[HSE06 on r2SCAN geometries] low-density a-InGaZnO4 model with ρ = 5.24 g·cm⁻³, O atom (bonded to 1 In, 1 Ga and 1 Zn; 2.86 Å from the defect) at an O vacancy holding one H (charge -1; as H on metal; the missing O was bonded to 2 Ga and 1 Zn; nearest metals Ga at 1.7 Å, Ga at 1.8 Å, Zn at 3.1 Å, Zn at 3.3 Å and In at 3.4 Å) (remark: such values missed their lab check; a learned potential made the glass; metals trap two of the electrons, and in HSE06 such forms are almost never as stable as charge +1): oxygen-17 quadrupolar coupling C_Q = 5.22 MHz
[r²SCAN] amorphous mixed oxide of indium, gallium and zinc in the atomic proportions 1:3:2, O atom (bonded to 1 In and 2 Ga; to 1 In, 2 Ga and 1 Zn without the defect; 3.78 Å from the defect) at an O vacancy holding one H (charge -1; as H on metal; the missing O was bonded to 2 Ga and 1 Zn; nearest metals Zn at 1.2 Å, Ga at 1.8 Å, Ga at 2.2 Å, Zn at 3.1 Å and Zn at 3.6 Å) (remark: such values missed their lab check; a learned potential made the glass; metals trap two of the electrons, and in HSE06 such forms are almost never as stable as charge +1; includes a lasting rearrangement of the glass): oxygen-17 quadrupolar coupling C_Q = 3.94 MHz, EFG asymmetry parameter η = 0.86